First-principles data

optB86b-vdW predicts that 4L-WSe2 (AbA CaC AbA BcB) (site order: bottom to top, uppercase = anion) (remark: not checked against measurements) has a valence-band maximum (VBM) vs. vacuum above the slab of -5.128 eV and a CB edge position vs. top vacuum level of -4.006 eV.
rev-vdW-DF2 predicts that single-layer InSe stacked on polar single-layer Ga2Te3 with the α-In2Se3 structure (1×1/1×1 stack, matching strain applied to the polar layer, its 6-fold side facing InSe and its polarization P pointing away) (remark: not checked against measurements; rough, as the gap is nearly or fully closed) has a valence-band maximum (VBM) vs. vacuum above the slab of -5.112 eV and a CB edge position vs. top vacuum level of -5.104 eV.
optB86b-vdW gives a van der Waals stack of two identically oriented BN monolayers in the Ab Bc arrangement (biaxially strained by +4%, stacking written from the bottom layer up, anion sites capitalized) (remark: not checked against measurements) a valence-band maximum (VBM) vs. vacuum above the slab of -5.978 eV and a CB edge position vs. top vacuum level of -1.779 eV.
HSE06 on r2SCAN+rVV10 geometries gives 5L WS2 (AbA BaB AcA CbC BcB) (site order: bottom to top, uppercase = anion) (remark: not checked against measurements) a VBM at Γ relative to the vacuum level above of -5.566 eV, a fraction of the VBM probability density in layer 1 from the bottom of 2 %, a fraction of the VBM probability density in layer 2 from the bottom of 14 %, a fraction of the VBM probability density in layer 3 from the bottom of 36 %, a fraction of the VBM probability density in layer 4 from the bottom of 38 % and a fraction of the VBM probability density in layer 5 from the bottom of 10 %.